crystal, symmetry, method, result
NiRuMoW, "Pmm2, no. 25", DFT-r2SCAN, volume 13.9 Å³ per atom
Hf3SiO8, "I-42m, no. 121", DFT-r2SCAN, mean electronic relative permittivity 4.353; long-wavelength refractive index (mean over directions) 2.086; birefringence (extraordinary less ordinary index) -0.061
Ga2AlN2As, Cm, PET-OMAD-S (machine-learned potential), volume 14.0 Å³ per atom
Hg2AgBSe3S, "Pmn21, no. 31", DFT-HSE06, volume 23.3 Å³ per atom